Crystal  Space group  Case  Method  Result  observed
Nb5Ti3N8 (niobium titanium nitride)  P2/m  -  DFT-PBEsol  lattice constant a 5.299 Å; unit cell dimension b 3.047 Å; c-axis length 10.13 Å; density 7.434 g/cc; avg. NN distance rNN 2.129 Å; lattice angle β of the conventional cell 100.4 °  -
In4NSb3  P-4m2  -  DFT (LDA)  average volume per atom 28.0 Å³ per atom  -
Mn6In2CN  P4/mmm  -1.5% biaxial strain in the (001) plane, other dimensions held  DFT-PBEsol  avg. NN distance rNN 2.049 Å; min. C–1NN distance 1.891 Å; longest C–X distance (X = first-shell neighbor) 1.944 Å  -
ordered W0.5Mo0.5N  Imm2  -0.5% uniaxial strain along [010]  DFT-PBEsol  lattice constant a 2.836 Å; unit cell dimension b 11.32 Å; c-axis length 4.914 Å; density 12.96 g/cc; avg. NN distance rNN 2.160 Å; min. N–1NN distance 2.156 Å  -
SnHfO4  Pnc2  -  HSE06@PBE  calculated minimum vertical band gap 4.806 eV  -
NaY3S3TeSe  P-6  -  DFT-PBEsol  calculated minimum vertical band gap 1.336 eV  -
chalcopyrite AgInSe2  -  +2% biaxial strain in the (001) plane  DFT-r2SCAN  calculated band gap Eg 0.37 eV  unstrained AgInSe2 (chalcopyrite, I-42d): band gap 1.24 eV
ordered Hf0.5Zr0.5O2  P-4m2  +3% uniaxial strain along [001], other dimensions held  HSE06@PBE  calculated band gap Eg 6.34 eV  -